| Compound | Symmetry | Case | Theory | Remark | Result | experimental value |
|---|---|---|---|---|---|---|
| fluorite TiO2 | Fm-3m | - | RPA@r²SCAN | - | formation energy -2.94 eV/atom | TiO2 (rutile, P42/mnm): formation enthalpy = -944 kJ/mol (298 K) |
| SnPTe3 | P21/m | - | WC | - | density of states within about 0.4 eV of the Fermi level 0.379 states/eV per atom | - |
| C10H24N2NiO6 | C2 | external pressure of 4 GPa | r²SCAN+SOC | - | largest spin moment on one atom 1.656 μB; largest orbital moment on one atom, in size 0.075 μB | - |
| CdMg3S3Se | Amm2 | - | PET-MAD-S 1.6 (machine-learned potential) | - | lowest optical phonon at the zone centre (negative if imaginary) 52.71 cm⁻¹ | - |
| FeSi4O4 | Cmmm | - | DFT-HSE06 | - | calculated band gap 0.00 eV | - |
| Hf-Os-Co compound Hf5Os4Co | P4/mmm | (001) plane strained biaxially by +1.5% | DFT-PBEsol | - | strain normal to the (001) plane -0.917 % | - |
| InScO3 | R3m | - | SevenNet-l3i5+D3(BJ) (machine-learned potential) | without LO-TO splitting | highest zone-center phonon frequency 574 cm-1 | - |
| C4H12Br4FeP | F-43m | - | r²SCAN+D3(BJ) | - | hole mass (harmonic mean over directions) 1.198 m_e; largest spin moment on one atom 3.860 μB | - |
| CuPS3 | P42/mnm | - | GAM | doubtful: the result may have an error that comes from the set-up or the analysis | mean electron effective mass 2.12 m_e | - |
| Mg-Pd-Al compound MgPd5Al4 | P4/mmm | - | DFT-PBEsol | - | lattice constant a 3.048 Å; lattice constant c 15.54 Å; density 7.642 g/cm³; mean distance to the nearest neighbour 2.625 Å | - |
| zinc cadmium tin oxide (ZnCdSn4O6) | Pm | external pressure of 2.5 GPa | DFT-r2SCAN | - | hole mass (harmonic mean over directions) 1.468 m_e | - |
| PbBi2Te2Se2 | P2/m | under uniaxial strain of -1.5% in the [100] direction | DFT-HSE06 | - | calculated smallest direct gap 0.814 eV | - |
| Ti-Co-Pd compound Ti8CoPd3 | P4/mmm | (110) biaxial strain, ε_∥ = +3%, ε_⊥ = 0 | DFT-PBEsol | doubtful | largest spin moment on one atom 0.674 μB | - |
| Ru-Co-Ag-Al compound RuCoAg2Al6 | P3m1 | - | HSEsol+SOC | - | density of states within about 0.2 eV of the Fermi level 0.270 states/eV per atom | - |
| WRuCu | I4mm | -1% biaxial strain in the (110) plane | DFT-r2SCAN | - | strain normal to the (110) plane 0.640 % | - |
| Au-Ga-Sn compound Au2GaSn2 | Cmc21 | - | HSE12s | - | volume 24.2 Å³/atom | - |
| Cd2SnGeP4 | Aem2 | - | DFT-r2SCAN | doubtful: it includes the strain energy of another functional's geometry | formation energy -0.14 eV/atom | - |
| Ca3ScNP2 | Immm | - | MACE-MPA-0+D3(BJ) (machine-learned potential) | - | formation energy -1.33 eV/atom | - |
| 4H-elemental silver | P63/mmc | - | SCAN | - | density of states within about 0.2 eV of the Fermi level 0.262 states/eV per atom; mean Fermi velocity 14.35 10⁵ m/s | - |
| 15R-carborundum | R3m | +1.6% strain along [1-100], no Poisson relaxation | DFT (LDA) | - | mean electron effective mass 0.35 m_e | unstrained SiC (15R, R3m): electron mass = 1 m_e |
| Ca2OF2 | P-3m1 | - | DFT (LDA) | - | elastic constant C33 136.3 GPa; elastic constant C44 67.94 GPa; Poisson's ratio (Hill average) 0.301; longitudinal speed of sound in a polycrystal 7.027 km/s; transverse speed of sound in a polycrystal 3.750 km/s; elastic Debye temperature 533.3 K | - |
| cesium aluminum telluride (CsAlTe2) | Ama2 | - | TASK | - | mean electron effective mass 0.86 m_e | - |
| cesium lithium chromium hydride (Cs2LiCrH6) | P-3m1 | without spin polarization | DFT-r2SCAN | - | calculated band gap 0.00 eV | - |
| Ti-Co-Ag compound Ti5Co4Ag | P4/mmm | under uniaxial strain of +1% in the [110] direction | DFT-PBEsol | doubtful | net magnetic moment 0.25 μB/atom | - |